Calculated properties

Crystal  Symmetry  System  Theory  Result
MoWTa2P4  P3m1, trigonal  -  PET-OMAD-S (machine-learned potential)  Hill-averaged shear modulus G_H 115.9 GPa; E_Hill 293.9 GPa; C11 284.4 GPa; C12 127.7 GPa; C13 182.3 GPa; C33 407.6 GPa
Ba2PbF6  Immm  -0.8% biaxial strain in the (010) plane  optB88-vdW  atomic volume 19 Å3/atom
Ta2HfSi6  C222  -  PBEsol  DOS within ~0.2 eV of E_F 0.210 states/eV per atom; Hill-averaged shear modulus G_H 143.2 GPa; E_Hill 339.7 GPa; Poisson's ratio from the Hill-averaged bulk and shear moduli 0.186; v_L (polycrystal) 6.465 km/s; S-wave velocity of the polycrystalline material 4.014 km/s
Cu5Co  Cmmm, orthorhombic  -  r2SCAN  ΔE_f 0.1 eV atom⁻¹